Computed values

Compound & Space group & Case & Method & Remark & Result \\
\hline
vanadium dioxyfluoride & Cc & - & r²SCAN shifted to the HSE06 gap & - & direct-transition absorption onset at α = 1 × 10⁴ cm⁻¹ 3.36 eV; calculated absorption edge offset above E$_g$ 0.18 eV; direct-transition absorption onset at α = 10 × 10⁴ cm⁻¹ 4.06 eV; optical absorption coefficient for vertical transitions at a wavelength of 589 nm 0.00 per μm; maximum theoretical PV efficiency for a 0.5-micrometer-thick absorber (direct absorption only) 1.7 % \\
Hf$_2$N$_2$Ni & I4/mmm & - & DFT-r2SCAN & - & second-order elastic constant C$_{11}$ 464 GPa; second-order elastic constant C$_{12}$ 182 GPa; second-order elastic constant C$_{13}$ 143 GPa; second-order elastic constant C$_{33}$ 459 GPa; second-order elastic constant C$_{44}$ 125 GPa; second-order elastic constant C$_{66}$ 224 GPa \\
Se$_2$Si$_2$Y$_5$ & Cmce & - & DFT-r2SCAN & - & distance between nearest silicon atoms 2.73 Å; Y–Si nearest-neighbor distance 2.94 Å; Y–Se nearest-neighbor distance 2.95 Å \\
F$_6$NaRbSn & Pbcn & - & DFT-r2SCAN & - & EFG V$_{zz}$ (Na) 0.38 ×10²¹ V/m²; sodium electric field gradient (EFG) asymmetry parameter 0.33; Na NQCC (absolute value) 0.967 MHz; maximum sodium nuclear quadrupole resonance (NQR) frequency 0.493 MHz; EFG V$_{zz}$ (Sn) 2.86 ×10²¹ V/m²; tin electric field gradient (EFG) asymmetry parameter 0.33 \\
Ag$_5$Sc$_6$Sn & Immm & - & DFT-r2SCAN & - & σ$_{abs}$/V for a small spherical nanoparticle in water at λ = 400–700 nm 22 μm²/μm³; σ$_{abs}$/V for a small spherical nanoparticle in water at λ = 700–1350 nm 10 μm²/μm³ \\
AgBrI & P-1 & - & r²SCAN with spin–orbit coupling & - & valence-band spin splitting Δ$_v$ 0.00 meV; spin-splitting coefficient α$_{VB}$ 0.00 eV Å; spin splitting Δ$_{CB}$ 0.00 meV; conduction-band spin-splitting coefficient α 0.00 eV Å \\
AgBi$_6$Pt & R-3 & - & r²SCAN+rVV10 & - & second-order elastic constant C$_{11}$ 81.3 GPa; second-order elastic constant C$_{12}$ 58.8 GPa; second-order elastic constant C$_{13}$ 45.5 GPa; second-order elastic constant C$_{33}$ 40.8 GPa; second-order elastic constant C$_{44}$ 17.9 GPa; second-order elastic constant C$_{14}$ -3.7 GPa \\
Hf$_2$Sc$_7$ & P-31m & - & DFT-r2SCAN & metallic, and in good metals electrons carry most of the heat & bulk modulus divided by modulus of rigidity 2.62; compressional wave velocity 4.25 km s⁻¹; v$_t$ 2.14 km s⁻¹; mean acoustic wave velocity 2.40 km s⁻¹; Debye temperature 247 K; κ$_{min}$ 0.57 W/(m·K) \\
CuLi$_6$Pt$_2$ & R-3m & - & DFT-r2SCAN & - & PDOS(E$_F$) of platinum 5d orbitals per eV per atom of Pt 0.18; PDOS(E$_F$) of copper 3d orbitals per eV per atom of Cu 0.091 \\
Li$_5$NbO$_5$ & C2/c & - & DFT-r2SCAN & - & electron DOS effective mass 0.99 m_0; N$_c$ at room temperature 2.5e+19 cm⁻³; energy of the next conduction band above the lowest one 0.15 eV; m$_h$* 3.6 m_0; hole DOS mass m$_{dh}$ 10 m_0; valence band effective density of states N$_v$ at room temperature 8.4e+20 cm⁻³ \\
Ag$_3$P$_7$Sn & P2$_1$/m & 119Sn Mössbauer spectrum & DFT-r2SCAN & - & Sn IS vs. CaSnO$_3$ or SnO$_2$ 1.98 mm/s; Sn quadrupole splitting 1.08 mm/s; EFG V$_{zz}$ (Sn) -12.6 ×10²¹ V/m²; tin electric field gradient (EFG) asymmetry parameter 0.46 \\
EuAg4In8 & I4/mmm & - & DFT-r2SCAN & - & volume per atom 22.7 Å3/atom \\
Gd3Mg3HgIn2 & P-62m & - & DFT-r2SCAN & - & density of states at the Fermi level 0.41 per eV per atom \\
PtAlIrO6 & P-31c & - & DFT-r2SCAN & - & average net Bader charge per Pt atom 1.74 e; average net Bader charge per Al atom 2.59 e; average net Bader charge per Ir atom 2.01 e; average net Bader charge per O atom -1.06 e \\
gadolinium fluoride sulfate & Pnma & - & r²SCAN shifted to the HSE06 gap & - & refractive index extrapolated to infinite wavelength 1.59; optical dielectric constant 2.54; refractive index at 589 nm 1.60; optical birefringence (λ → ∞) 0.026; birefringence at a wavelength of 589 nm 0.027; Abbe coefficient 96 \\
Pb2CrO5 & C2/m & - & DFT-r2SCAN & - & electron effective mass along b 1.4 m_0; CB effective mass m$_e$* at 9° from the a* direction 2.1 m_0; electron mass 9° off the c-axis 3.9 m_0 \\